DFT results

Nb2Co3Ir3 (Fmmm, #69) by r²SCAN → formation energy from the elements -0.3 eV/atom
Nb2S9 (P-1, #2) by r2SCAN+rVV10 → formation energy from the elements -0.8 eV/atom
Rb2CaZn2Se2S2 (Cm, #8) by PBEsol+D3(BJ) (remark: doubtful: it includes the strain energy of another functional's geometry) → formation energy from the elements -1.3 eV/atom
MnPtF6 (R-3) by HSE06 (remark: not the ground state; doubtful: it includes the strain energy of another functional's geometry) → formation energy from the elements -2.0 eV/atom
Y4Sc2O9 (P21/c) by MACE-MPA-0+D3(BJ) (machine-learned potential) → formation energy from the elements -3.7 eV/atom
Bi2Sb4SeTe8 (Cm, #8), two-dimensional (2D) nanosheet, 1 ML by PBEsol+D3 (remark: doubtful: it includes the strain energy of another functional's geometry) → formation energy from the elements -0.1 eV/atom
In2STe2 (Imm2, #44) by PET-OMAD-S (machine-learned potential) → formation energy from the elements -0.3 eV/atom
MgLaNiAl (Cmc21, #36) by PBEsol → formation energy from the elements -0.4 eV/atom
NbMo4SSe9 (Cm, #8) by r2SCAN+D3(BJ) → formation energy from the elements -0.8 eV/atom
SrAgAl2Si (Imm2, #44) by PBEsol → formation energy from the elements -0.3 eV/atom
La2SnO (P4/nmm, #129) by r²SCAN → formation energy from the elements -2.1 eV/atom
ScRu2Ge2 (I4/mmm, #139) by PET-MAD-S 1.6 (machine-learned potential) → formation energy from the elements -0.6 eV/atom
InSbSTe2 (Pm), sheet, 1 layer by PET-MAD-S 1.6+D3(BJ) (machine-learned potential) → formation energy from the elements -0.3 eV/atom
TiMo6 (Fmmm, #69) by PET-OMat-S (machine-learned potential) → formation energy from the elements 0.0 eV/atom
Mg3La3Cu3As2P4 (Cm, #8) by vdW-DF2 (remark: doubtful: it includes the strain energy of another functional's geometry) → formation energy from the elements -0.9 eV/atom
Hf3Rh2PdAl3 (P-62m, #189) by r²SCAN → formation energy from the elements -0.9 eV/atom
PbZn2CdSSe3 (Pmm2, #25) by PET-OMAD-S (machine-learned potential) → formation energy from the elements -0.5 eV/atom
Sc4BiTe3 (Cmmm) by AM05 (remark: doubtful: it includes the strain energy of another functional's geometry) → formation energy from the elements -1.0 eV/atom
IrGe2 (Fm-3m, #225) by PET-OMAD-S (machine-learned potential) → formation energy from the elements -0.3 eV/atom
Sr2PrSbO6 (P21/c) by PBEsol → formation energy from the elements -2.7 eV/atom
Ti2Ru3Al (P4/mmm, #123) by LDA (remark: doubtful: it includes the strain energy of another functional's geometry) → formation energy from the elements -0.7 eV/atom
Zn4Ga5Al2 (C2/m, #12) by PBEsol → formation energy from the elements 0.1 eV/atom
Sc4AgZn2Al (R-3m, #166) by N12 (remark: doubtful: it includes the strain energy of another functional's geometry) → formation energy from the elements -0.3 eV/atom
SnGeBi4Se8 (Cm) by r2SCAN+D3(BJ) → formation energy from the elements -0.4 eV/atom
AlB2As3 (I-4m2, #119) by PBEsol → formation energy from the elements 0.0 eV/atom
Hf2VS4Te2 (C2/m, #12), two-dimensional (2D) nanosheet, 1 ML by BEEF-vdW (remark: doubtful: it includes the strain energy of another functional's geometry) → formation energy from the elements -1.0 eV/atom
RbAgH2Br4 (I222, #23) by r²SCAN → formation energy from the elements -0.8 eV/atom
MgYZn2In (F222) by r²SCAN → formation energy from the elements -0.4 eV/atom
Rb2RuI6 (Fm-3m, #225) by r²SCAN → formation energy from the elements -1.0 eV/atom
YNiIn (P-62m) by PBEsol → formation energy from the elements -0.6 eV/atom
HfCrFeAl (F-43m) by MACE-MPA-0 (machine-learned potential) → formation energy from the elements -0.2 eV/atom
In3SnBi (P21/m, #11) by vdW-DF3-opt2 (remark: doubtful: it includes the strain energy of another functional's geometry) → formation energy from the elements 0.0 eV/atom